First-principles data

CuO [P42/mmc], neutral Cu vacancy, 32-atom cell, O-rich
functional: DFT (PBEsol)
defect formation energy: 0.0 eV

Ruddlesden-Popper Ba2O4Zr, neutral vacant barium site, 35 atoms per supercell, pure elements as reference
functional: DFT-LDA
remark: doubtful: it includes the strain energy of another functional's geometry
defect formation energy: 8.3 eV

GeSn [P-3m1], neutral interstitial boron, 36-site supercell, μ_Ge at the Ge-rich limit
functional: DFT-LDA
remark: doubtful
defect formation energy: 1.0 eV

Li15Si4 [I-43d], neutral vacant silicon site, 38-site supercell, μ_Li at the Li-rich limit
functional: PET-OMat-S (machine-learned potential)
defect formation energy: 0.1 eV

Ga2SbAs [P-4m2], neutral Sb-on-As antisite (site 1 of 2), 24-atom cell, from the pure elements
functional: DFT-LDA
defect formation energy: 0.4 eV

S4VW [P-6m2], neutral vacant sulfur site (next to 3 W), 24 atoms per supercell, pure elements as reference
functional: PBE+D3(BJ)
defect formation energy: 3.4 eV

Cd3S2Se [P31m], neutral vacant sulfur site (site 2 of 2), 36 atoms per supercell, pure elements as reference
functional: DFT (PBEsol)
defect formation energy: 2.5 eV

TiSb2 [I4/mcm], neutral Ti interstitial, 24-atom cell, Ti-rich
functional: DFT-LDA
remark: doubtful: it includes the strain energy of another functional's geometry
defect formation energy: 2.2 eV

S6Sn2Ti [P-3m1], neutral sulfur on the tin site, 36 atoms per supercell, pure elements as reference
functional: vdW-DF-cx
remark: doubtful: it includes the strain energy of another functional's geometry
defect formation energy: 2.0 eV

CaO4Pt3 [Pm-3n], neutral vacant oxygen site, 32 atoms per supercell, pure elements as reference
functional: DFT (PBE)
defect formation energy: 2.6 eV

AlN2Sc [Pmmm], neutral vacant scandium site, 64-atom supercell under +1.6% (100) biaxial strain ({110} of the parent cubic lattice), pure-element chemical potentials
functional: r²SCAN+D3(BJ)
remark: doubtful: it includes the strain energy of another functional's geometry
defect formation energy: 9.8 eV

C3GeSi4 [Pmm2], neutral interstitial copper, 32 atoms per supercell, pure elements as reference
functional: r2SCAN meta-GGA
defect formation energy: 3.0 eV

IrPd2NiGe2 [P21/m], neutral Ir-on-Pd antisite (7-fold site), 24-atom cell, from the pure elements
functional: DFT-LDA
remark: doubtful: it includes the strain energy of another functional's geometry
defect formation energy: 1.2 eV

MoNbSi6W [Imm2], neutral interstitial nitrogen, 27 atoms per supercell, pure elements as reference
functional: DFT (PBE)
defect formation energy: 2.1 eV

Ge5N8Si [I-4], neutral silicon on the germanium site (site 1 of 2), 28 atoms per supercell, pure elements as reference
functional: DFT-LDA
defect formation energy: -2.4 eV

Co3Fe2 [I4/mmm], neutral vacant cobalt site (14-fold site), 25-site supercell, μ_Fe at the Fe-rich limit
functional: rSCAN
remark: doubtful: it includes the strain energy of another functional's geometry
defect formation energy: 1.8 eV

CuTiW [P3m1], neutral tungsten on the titanium site, 27 atoms per supercell, pure elements as reference
functional: DFT (PBE)
defect formation energy: -0.1 eV

ZnSiN2 (zinc silicon nitride) [P3m1], neutral vacant nitrogen site (next to 3 Si and 1 Zn), 36 atoms per supercell, pure elements as reference
functional: PBE+D3
remark: doubtful: it includes the strain energy of another functional's geometry
defect formation energy: 4.6 eV

InN12Sc2Y9 [C2/m], neutral scandium on the yttrium site (site 2 of 4), 24 atoms per supercell, pure elements as reference
functional: DFT (PBE)
defect formation energy: -0.1 eV

Hg3MgTe5Zn [Imm2], neutral zinc on the mercury site (site 3 of 3), 30 atoms per supercell, pure elements as reference
functional: DFT (PBE)
remark: doubtful: it includes the strain energy of another functional's geometry
defect formation energy: -0.4 eV

Cs2PdCl4 (cesium tetrachloropalladate(II)) [P4/mmm], neutral vacant palladium site, 28 atoms per supercell, pure elements as reference
functional: DFT (PBE)
defect formation energy: 3.4 eV

Li2NbS6Ta [R3], neutral vacant lithium site (site 1 of 2), 30 atoms per supercell, pure elements as reference
functional: DFT (PBEsol)
defect formation energy: 3.1 eV

O8Ti3V [C2/m], neutral vanadium on the titanium site (site 1 of 2), 36 atoms per supercell, pure elements as reference
functional: DFT (PBE)
remark: doubtful: it includes the strain energy of another functional's geometry
defect formation energy: 1.9 eV

GeSi4 [C2], neutral interstitial oxygen, 30-site supercell, μ_Ge at the Ge-rich limit
functional: r2SCAN meta-GGA
remark: doubtful: it includes the strain energy of another functional's geometry
defect formation energy: -2.7 eV